First-principles data

NbVPd6 [P-6m2] / DFT (LDA) (remark: doubtful: it includes the strain energy of another functional's geometry) / formation energy -0.35 eV/atom
CdCrO<sub>6</sub>I [P-31m] / DFT-PBEsol / formation energy -0.97 eV/atom
C2F6Br5SeTa [Cmc21] / r²SCAN+rVV10 (remark: doubtful: it includes the strain energy of another functional's geometry) / formation energy -1.38 eV/atom
BiSbSe3 [C2/m] / mBEEF (remark: doubtful: it includes the strain energy of another functional's geometry) / formation energy -0.20 eV/atom
Mg2Cd2TeSe3 [Cm] / r²SCAN+D3(BJ)-ATM (remark: doubtful: it includes the strain energy of another functional's geometry) / formation energy -1.01 eV/atom
Ga4AlAs3Sb2 [Imm2] / MS-PBEl (remark: doubtful: it includes the strain energy of another functional's geometry) / formation energy -0.28 eV/atom
platinum ditelluride [P6<sub>3</sub>mc] / MACE-MPA-0 (machine-learned potential) (remark: doubtful: it includes the strain energy of another functional's geometry) / formation energy -0.41 eV/atom [experiment: PtTe2 (P-3m1): formation enthalpy = -14 kcal/mol (298 K)]
In<sub>2</sub>LuYO<sub>6</sub> [P-3m1] / DFT (LDA) (remark: doubtful: it includes the strain energy of another functional's geometry) / formation energy -2.90 eV/atom